First-principles data

[LAK] Al3PAs2 in I4/mmm, No. 139: average DOS within approximately ±0.2 eV of the Fermi level = 0.334 states/eV per atom
[DFT-LDA] Y2CoAl3 in Cm, No. 8: average DOS within approximately ±0.2 eV of the Fermi level = 0.816 states/eV per atom
[GGA-PBEsol] CaAu2 in Imma, No. 74: average DOS within approximately ±0.2 eV of the Fermi level = 0.318 states/eV per atom, ħω_p (directional average) = 5.268 eV, mean ρ0 × λ over crystal directions = 15.43 10⁻¹⁶ Ω m²
[r²SCAN] SrNiGe3 in I4mm: average DOS within approximately ±0.2 eV of the Fermi level = 0.326 states/eV per atom, ħω_p (directional average) = 4.801 eV, intraband plasma frequency ωp (E ∥ ab) = 5.125 eV, ωp ∥ c = 4.076 eV, mean ρ0 × λ over crystal directions = 15.86 10⁻¹⁶ Ω m², ρ0λ within the basal plane = 14.29 10⁻¹⁶ Ω m²
[r²SCAN] Ga3BN2As2 in Cm, No. 8: average DOS within approximately ±0.2 eV of the Fermi level = 0.049 states/eV per atom
[DFT-LDA] CaGa6 in P4/mmm, No. 123: average DOS within approximately ±0.2 eV of the Fermi level = 0.311 states/eV per atom
[r2SCAN+SOC] LaY4 in I4/m, No. 87: average DOS within approximately ±0.2 eV of the Fermi level = 1.628 states/eV per atom
[HSE] TiAg3 in P63/mmc, No. 194, +2% biaxial strain in the (0001) plane: average DOS within approximately ±0.2 eV of the Fermi level = 0.423 states/eV per atom, electron spin polarization in an energy window around EF = 13.94 %, maximum local spin moment = 1.574 μ_B
[GGA-PBEsol] Nb5Cr in Cmmm, No. 65: average DOS within approximately ±0.2 eV of the Fermi level = 1.270 states/eV per atom, Hill-averaged shear modulus GH = 31.26 GPa, isotropic Young's modulus in the Voigt–Reuss–Hill (VRH) scheme = 88.90 GPa, ν_VRH = 0.422, isotropic aggregate VP = 5.162 km/s, polycrystalline transverse sound velocity = 1.899 km/s
[WC] LaZn2P2 in I4/mmm: average DOS within approximately ±0.2 eV of the Fermi level = 0.310 states/eV per atom
[MS-B86bl] Mg4YSc3Ir2 in Amm2, No. 38: average DOS within approximately ±0.2 eV of the Fermi level = 0.566 states/eV per atom
[rSCAN] Rh2CuAl3 in P-3m1, No. 164: average DOS within approximately ±0.2 eV of the Fermi level = 0.440 states/eV per atom
[r²SCAN] Ga4NP2Bi in R3m, No. 160: average DOS within approximately ±0.2 eV of the Fermi level = 0.160 states/eV per atom
[r2SCAN+D3(BJ)] Y3SbTe2 in Immm, No. 71: average DOS within approximately ±0.2 eV of the Fermi level = 0.459 states/eV per atom
[HSE] LaRh2Si2N in I4/mmm, No. 139: average DOS within approximately ±0.2 eV of the Fermi level = 0.254 states/eV per atom, Hill-averaged shear modulus GH = 84.24 GPa, isotropic Young's modulus in the Voigt–Reuss–Hill (VRH) scheme = 219.1 GPa, stiffness matrix element C11 = 257.9 GPa, stiffness matrix element C12 = 144.2 GPa, stiffness matrix element C13 = 122.0 GPa
[DFT-LDA] Fe2Ni3Pt in P4/mmm, No. 123: average DOS within approximately ±0.2 eV of the Fermi level = 1.101 states/eV per atom, electron spin polarization in an energy window around EF = -48.23 %, maximum local spin moment = 2.579 μ_B
[AM05] Pd2AgZn in P4/mmm, No. 123: average DOS within approximately ±0.2 eV of the Fermi level = 0.243 states/eV per atom
[r²SCAN] Ta2Se in P4/nmm, +0.8% uniaxial strain along [100]: average DOS within approximately ±0.2 eV of the Fermi level = 0.591 states/eV per atom
[r2SCAN+rVV10] CoN in F-43m: average DOS within approximately ±0.2 eV of the Fermi level = 0.715 states/eV per atom, ⟨vF⟩ = 5.028 10⁵ m/s
[DFT-LDA] Hg5S2SeTe2 in C2/m: average DOS within approximately ±0.2 eV of the Fermi level = 0.425 states/eV per atom
[GGA-PBEsol] L12 VPd3, +0.75% uniaxial strain along [111] (remark: not the ground state): average DOS within approximately ±0.2 eV of the Fermi level = 1.148 states/eV per atom, ⟨vF⟩ = 2.215 10⁵ m/s, electron spin polarization in an energy window around EF = 89.81 %, maximum local spin moment = 1.319 μ_B, elastic strain energy = 0.791 meV per atom, uniaxial tensile stress (negative in compression) = 2.337 GPa
[SG4] BaLaZn4 in P6/mmm: average DOS within approximately ±0.2 eV of the Fermi level = 0.873 states/eV per atom
[OFR2] V3IrRh2 in C2/m, No. 12: average DOS within approximately ±0.2 eV of the Fermi level = 1.069 states/eV per atom
[BEEF-vdW] YRuSi in P4/nmm, No. 129, on the lattice of YNiSi: average DOS within approximately ±0.2 eV of the Fermi level = 0.744 states/eV per atom
[GGA-PBEsol] Zr2RhHg in P4/mmm: average DOS within approximately ±0.2 eV of the Fermi level = 1.363 states/eV per atom, ⟨vF⟩ = 2.648 10⁵ m/s
[HSE] PdGaSn in F-43m, No. 216, on the lattice of PdAlSn: average DOS within approximately ±0.2 eV of the Fermi level = 0.268 states/eV per atom, ⟨vF⟩ = 12.44 10⁵ m/s
[AM05] W8NbMo in P-1, No. 2, -4.5% biaxial strain in the (001) plane, other dimensions held (remark: doubtful): average DOS within approximately ±0.2 eV of the Fermi level = 0.443 states/eV per atom
[GGA-PBEsol] InLa2Zn3Al4 in P-4m2, No. 115: average DOS within approximately ±0.2 eV of the Fermi level = 0.287 states/eV per atom, Hill-averaged shear modulus GH = 50.49 GPa, isotropic Young's modulus in the Voigt–Reuss–Hill (VRH) scheme = 124.2 GPa, stiffness matrix element C11 = 132.4 GPa, stiffness matrix element C12 = 33.71 GPa, stiffness matrix element C13 = 58.72 GPa
[LDA+U] Sc2PSb in P4/mmm: average DOS within approximately ±0.2 eV of the Fermi level = 0.143 states/eV per atom
[BEEF-vdW] SrPtCuZn in R3m: average DOS within approximately ±0.2 eV of the Fermi level = 0.386 states/eV per atom, ⟨vF⟩ = 6.349 10⁵ m/s
[optB86b-vdW] AgNiP in P4/nmm, No. 129: average DOS within approximately ±0.2 eV of the Fermi level = 0.710 states/eV per atom
[DFT-LDA] Ti2Ru3AgAl2 in P4/mmm: average DOS within approximately ±0.2 eV of the Fermi level = 0.256 states/eV per atom